| Formula | Functional | Remark | Binding energy of the free neutral atom to the sheet (positive if bound) [eV] |
|---|---|---|---|
| In atom adsorbed on the surface of a freestanding 1T-HfSe$_2$ monolayer | DFT-HSE06 | depends on the cell's size; not checked against measurements | 1.84 |
| interstitial B inside the layer in free-standing monolayer 1T-HfS2 | DFT-HSE06 | depends on the cell's size; not checked against measurements | 2.90 |
| lone Ni adatom on free-standing Cairo-pentagonal monolayer PdS$_2$ | DFT-HSE06 | depends on the cell's size; not checked against measurements | 2.58 |
| interstitial Fe inside the layer in free-standing monolayer 1T-PtSe2 | r2SCAN+rVV10 | not checked against measurements | 3.22 |